{"formula": "Hg₅SeTe₄", "sg": "#119", "case": "on the lattice of Cd5SeTe4", "xc": "WC", "calculated energy gap [eV]": 0.0}
{"formula": "SrAuSe₂", "sg": "#12", "xc": "r²SCAN+rVV10", "remark": "doubtful: the cells may differ in a second way, such as a distortion that only some of them made, so their differences needn't come from the stated change", "volume [Å^3/atom]": 27}